Computed values

With r2SCAN on r2SCAN+rVV10 geometries, we obtain for a free-standing (001) slab of polar orthorhombic (Pca21) ZrO2 with 6 cation layers (polarization along c, 1 F⁻ adsorbed on the positive surface and 1 H⁺ on the negative surface per 27 Å² cell) (remark: not checked against measurements; sensitive to the arrangement of H) an E_vac(P+ face) − E_vac(P− face) of -0.23 eV.
With LDA on r2SCAN+rVV10 geometries, we obtain for a free-standing (101) slab of polar orthorhombic (Pca21) Hf0.5Zr0.5O2 with 8 cation layers (polarization along the c axis, alternating Hf/Zr layers, OH⁻ added to the positive side and H⁺ to the negative side, 2 of each per 37 Å² surface cell) (remark: not checked against measurements; it may have no barrier to the lower form; sensitive to the arrangement of H; only metastable) an E_vac(P+ face) − E_vac(P− face) of 0.36 eV.
With r2SCAN on r2SCAN+rVV10 geometries, we obtain for a free-standing (011) slab of polar orthorhombic (Pca21) HfO2 with 4 cation layers (c-axis polarization, 37 Å² cell, 3 H2O added to each surface, 1 H⁺ relocated from the positively poled to the negatively poled surface) (remark: not checked against measurements; some molecules are loosely bound and turn easily; sensitive to the arrangement of H) an E_vac(P+ face) − E_vac(P− face) of -0.14 eV.
With HSE06 on r2SCAN+rVV10 geometries, we obtain for a free-standing wurtzite (P6_3mc) GaN(0001) slab with 3 cation layers ((2×2) surface cell of 35 Å², F⁻ added to the positive face and H⁺ to the negative face, 3 of each) (remark: not checked against measurements; sensitive to the arrangement of H) an E_vac(P+ face) − E_vac(P− face) of 3.21 eV.